Computed values

* Fe6GeB2 in C2/m, (001) surface: DFT-r2SCAN work function φ 4.46 eV
* Co3 Ni1 in P6_3/mmc: DFT-r2SCAN G-modulus 114 GPa, Young's modulus 293 GPa